Computed values

| Compound | Symmetry | Method | Remark | Result |
|---|---|---|---|---|
| L21 MnRh<sub>2</sub>Al | - | r2SCAN+rVV10 | - | net magnetic moment 1.08 μB/atom |
| MgSn<sub>2</sub>S<sub>2</sub>Se | Immm | r2SCAN | - | formation energy -0.74 eV/atom |
| AgAl<sub>2</sub>B<sub>6</sub> | P6/mmm | PBEsol | without LO-TO splitting | highest zone-center phonon frequency 889 cm-1 |
| GaAl<sub>3</sub>N<sub>3</sub>P | Cm | PET-MAD-S 1.6 (machine-learned potential) | - | lowest optical phonon at the zone centre (negative if imaginary) 160.3 cm⁻¹ |